[DFT-r2SCAN] Tb₅As₄Te [Immm]: D_calc = 7.89 g/cm^3, decomposition energy (negative if stable) = 16 meV/atom, DOS(EF) = 0.18 per eV per atom
[DFT-r2SCAN] TaNb₂B₄ [Immm]: ΔHf = -0.83 eV per atom
[r²SCAN+rVV10] Ti₂AsTe₂ [R-3m]: D_calc = 6.14 g/cm^3, decomposition energy (negative if stable) = -4 meV/atom, E_coh = 4.52 eV per atom, DOS(EF) = 0.45 per eV per atom
[DFT-HSE06] Mg₃Te₂Se [Cc]: computed band gap Eg = 3.15 eV